Tl2SrAs2 in C2/m was studied in GGA-PBEsol, where its D(E) averaged from about 0.4 eV below to about 0.4 eV above EF equals 0.128 states/eV per atom.
Sn5Ge2Si5 in Pm was studied in SevenNet-l3i5 (machine-learned potential), where its K0 equals 58 GPa.
CdFrP in P4/nmm was studied in HSE, where its heat of formation equals -0.3 eV atom⁻¹.
Zn substituting for B (site 1 of 3) in AlBN2 in Imm2 (doped with 12.5% zinc) was studied in r²SCAN+D3(BJ), where its average bond length at the dopant site (3 nearest neighbors) equals 1.791 Å.
The (100) face of orthorhombic NiGdO3 (10.9 Å thick film) was studied in HISS, where its magnetic moment equals 1.6 μB/atom.
Within AM05, Na substituting for Al (6-fold site) in Al3Pt2 in P-3m1 (on 1 of 18 sublattice sites) (remark: doubtful: it includes the strain energy of another functional's geometry) is found to have a substitution energy of 2.4 eV.
Within TPSSh, Se substituting for Te in BeCu2SiTe4 in I-42m (1 in 16) is found to have a calculated widest band gap in the vicinity of the Fermi level of 0.711 eV and a calculated E_LUMO − E_HOMO of 0.711 eV.
The (11-20) face of ZnAgAu2 in R-3m (5.8 Å thick film) was studied in LDA (remark: doubtful: it includes the strain energy of another functional's geometry), where its surface energy σ equals 1.7 J/m2.
V3Te2Se4 in Cm was studied in r²SCAN+D3(BJ), where its heat of formation equals -0.7 eV atom⁻¹.
Within SOGGA, the (10-10) surface of Sr6Pt2Au in P-31m (12.9 Å film) (remark: doubtful: it includes the strain energy of another functional's geometry) is found to have a surface energy σ of 0.7 J/m2.
Within GGA-PBEsol, the (100) surface of TiCoPtGa in I-4m2 (9.6 Å film) is found to have a work function Φ of 4.4 eV.
The (010) surface of ScHfGe4 in Amm2 (7.6 Å film) was studied in r²SCAN, where its surface energy σ equals 1.6 J/m2.
Within HSE, the (001) face of Al8Rh2Fe in Immm (10.7 Å thick film) (remark: not the ground state; doubtful: it includes the strain energy of another functional's geometry) is found to have a surface energy σ of 1.8 J/m2.
Within HSE, a slab cut parallel to the (100) plane of Ag3Au2 (film thickness ~10 Å) is found to have a work function Φ of 4.6 eV.
Within HSE, a neutral Al-on-Sc antisite defect (site 1 of 2) in AlIn2Sc3N6 in P-3m1 (36-site supercell) is found to have a calculated widest band gap in the vicinity of the Fermi level of 2.849 eV and a calculated E_LUMO − E_HOMO of 2.849 eV.
Within r²SCAN, Sn substituting for Si in stannite Cu2ZnSiTe4 in I-42m (1 in 4) is found to have a substitution energy of -0.2 eV.